reaction of Si(OH)3-Si(OH)3 with H2O in water breaking the Si-Si bond (Si cluster model), in neat water with 3 additional explicit waters, associative route
functional: PBE0-D3(BJ)/SMD//B3LYP-D4
remark: this method missed its lab check; in ωB97M-V/SMD it lies below a neighboring minimum, so is no barrier from that side
Gibbs energy of the first transition state relative to the separated reactants (Si-O forms and 2 H transfers, 25 °C): 75.4 kJ/mol